{"compound": "TaPd₂Cu", "space_group": "I4/mmm", "method": "HSE06", "E_f [eV/atom]": -0.41}
{"compound": "TiCu₂Ga", "space_group": "F4̄3m", "method": "RPA@r²SCAN", "E_f [eV/atom]": -0.20}
{"compound": "RbCaSbI6", "space_group": "P312", "method": "PET-OMAD-S (machine-learned potential)", "E_f [eV/atom]": -1.17}
{"compound": "Ag2ZnSiS4", "space_group": "I-4", "method": "PBEsol", "E_f [eV/atom]": -0.52}